Computed values

compound; space group; functional; remark; B/G; longitudinal elastic wave velocity (vl) [km s⁻¹]; transverse elastic wave velocity vt [km s⁻¹]; Debye velocity [km s⁻¹]; Debye temp. [K]; lower limit of lattice thermal conductivity [W m-1 K-1]
BaCaMgSbP; Cmc21; r2SCAN+rVV10; -; 1.70; 4.35; 2.50; 2.77; 265; 0.54
CaYPd2Si4; Amm2; r²SCAN; metallic, and in good metals electrons carry most of the heat; 2.48; 5.69; 2.91; 3.26; 369; 0.93
MnCrTe3; R-3; r2SCAN+rVV10; metallic, and in good metals electrons carry most of the heat; 2.37; 3.75; 1.95; 2.18; 220; 0.49
CaCl2·2H2O; Pbcn; r2SCAN+rVV10; -; 2.12; 3.88; 2.09; 2.33; 287; 0.77
KCrZrS4; Pm; r²SCAN; -; 1.74; 4.68; 2.67; 2.97; 304; 0.66
Ba3Rh4Cu2; C2/m; r²SCAN; metallic, and in good metals electrons carry most of the heat; 2.93; 3.63; 1.76; 1.97; 206; 0.49
YbNi2Si2; I4/mmm; r²SCAN; metallic, and in good metals electrons carry most of the heat; 1.91; 5.30; 2.94; 3.28; 399; 1.0
RuSbP; Pmn21; r²SCAN; -; 1.42; 6.18; 3.73; 4.12; 469; 1.1
CrPd6Sb; P4/mmm; r²SCAN; metallic, and in good metals electrons carry most of the heat; 3.09; 4.66; 2.21; 2.49; 298; 0.81
Ba8PdAgAu2; P2/m; r²SCAN; metallic, and in good metals electrons carry most of the heat; 2.29; 2.31; 1.21; 1.35; 110; 0.20
Sr3Cu2Sc2O5S2; I4/mmm; r²SCAN; -; 2.02; 5.87; 3.21; 3.58; 429; 1.1
Zn2As2O7 (zinc pyroarsenate); C2/c; r²SCAN; -; 2.21; 5.46; 2.90; 3.24; 419; 1.2
La2CoAu; Amm2; r²SCAN; metallic, and in good metals electrons carry most of the heat; 3.44; 3.08; 1.41; 1.59; 162; 0.38
Li2Ca2P6O18·8H2O; P-1; r²SCAN; -; 1.95; 5.38; 2.97; 3.31; 456; 1.3
(NH4)2CuCl4·2H2O; P42/mnm; r2SCAN+rVV10; -; 2.16; 4.48; 2.40; 2.68; 366; 1.1
Er3Ni6Si2; Im-3m; r²SCAN; metallic, and in good metals electrons carry most of the heat; 1.72; 5.07; 2.90; 3.22; 391; 1.0
K3TlCl6; P21/c; r2SCAN+rVV10; -; 2.88; 3.03; 1.47; 1.66; 160; 0.35
YCo3C; Pm-3m; r²SCAN; metallic, and in good metals electrons carry most of the heat; 2.11; 5.85; 3.15; 3.52; 453; 1.3
Zr2RuPtSb2; I-42d; r²SCAN; -; 2.19; 5.05; 2.69; 3.01; 324; 0.76
PdIn4; P4/mmm; r²SCAN; metallic, and in good metals electrons carry most of the heat; 4.23; 3.20; 1.36; 1.53; 157; 0.39
MgCdTe2; Cm; r2SCAN+rVV10; -; 3.05; 3.48; 1.66; 1.87; 172; 0.36
PdTiS2; R-3m; r²SCAN; metallic, and in good metals electrons carry most of the heat; 3.06; 5.14; 2.45; 2.76; 312; 0.81
TiNi4Pt; F-43m; r²SCAN; metallic, and in good metals electrons carry most of the heat; 2.08; 5.80; 3.14; 3.50; 456; 1.3
Ti4MnSb2; I4/mcm; r²SCAN; metallic, and in good metals electrons carry most of the heat; 1.43; 5.16; 3.11; 3.43; 382; 0.89